DFT results

PBEsol+D3(BJ) run on GaAl4N5 (space group I-4) finished: volume = 11 Å³ per atom
SG4 run on Sn3Ge5Si6 (space group Cm) (remark: doubtful: it includes the strain energy of another functional's geometry) finished: formation energy = 0.1 eV per atom
PBEsol run on Al2CoCu4 (space group R-3m) finished: volume = 12 Å³ per atom
PBEsol run on Ag3Au3Sn2 (space group R3m) finished: volume = 19 Å³ per atom
r²SCAN run on GeN4O2SnTi8 (space group Imm2), (001) in-plane biaxial strain of -1.2% finished: lattice constant a = 3.003 Å, lattice constant b = 23.03 Å, lattice constant c = 5.307 Å, density = 5.993 g/cm³, mean distance to the nearest neighbour = 2.170 Å, shortest distance from O to its first shell of neighbours = 2.218 Å
r²SCAN run on Ti2Sn (space group P63/mmc), +1.2% shear strain between [1-100] and [0001] finished: mean distance to the nearest neighbour = 2.757 Å, shortest distance from Ti to its first shell of neighbours = 2.731 Å, longest distance from Ti to its first shell of neighbours = 3.086 Å
HSE06+D3 run on Br3I (space group P-1), under 1 GPa pressure finished: lattice constant a = 5.605 Å, lattice constant b = 6.077 Å, lattice constant c = 8.620 Å, density = 4.495 g/cm³, mean distance to the nearest neighbour = 2.600 Å, shortest distance from I to its first shell of neighbours = 2.511 Å
PBEsol run on Nb4GaC2Sb (space group P-6m2), at 3 GPa finished: calculated band gap = 0.0 eV
r²SCAN run on AlH6Lu (space group R-3m), under 8 GPa pressure (remark: doubtful) finished: hole mass (harmonic mean over directions) = 0.445 m_e
PBEsol+DMFT run on L12 Fe3Ge, ε_[001] = +2%, uniaxial finished: calculated band gap = 0.0 eV
PBEsol run on Ba2RuFeO6 (space group P4/mmm), P4/mmm order with 33% unlike pairs finished: calculated band gap = 0.0 eV
r²SCAN+SOC run on I6NbV (space group P-31m) finished: magnetic moment = 0.3 μB per atom